Computed values

Task: estimate the ωB97M(2) with measured sublimation enthalpies result for the reaction Mo(PhMe)2(g) + 14 H2O2(g) → Mo(s) + 14 CO2(g) + 22 H2(g) (remark: the same calculation in ωB97M-V missed its lab check).
Answer: ΔH(298 K) of reaction -39.80 eV